## polar orthorhombic (Pca21) Hf0.5Zr0.5O2, (101) film at 0% biaxial strain, one quasi-random Hf16Zr16O64 cell, uniform polarization reversal with oxygen crossing the cation planes, through Pbcm
r2SCAN+rVV10 results
remark: this method missed its lab check; real films switch at far lower fields
intrinsic E$_{c}$ from the steepest slope of the path (forward): 16.0 MV/cm
backward-switching intrinsic E$_{c}$, from the steepest gradient of the energy–polarization path: 16.0 MV/cm

## Mg-Zr co-doped wurtzite AlN with 16.7% Mg and 16.7% Zr on the cation sites, (0001) film at 0% biaxial strain, one quasi-random Al32Mg8Zr8N48 cell, uniform polarization reversal through the layered hexagonal structure
r2SCAN+rVV10 results
remark: this method missed its lab check; real films switch at far lower fields
intrinsic E$_{c}$ from the steepest slope of the path (forward): 24.0 MV/cm
backward-switching intrinsic E$_{c}$, from the steepest gradient of the energy–polarization path: 23.4 MV/cm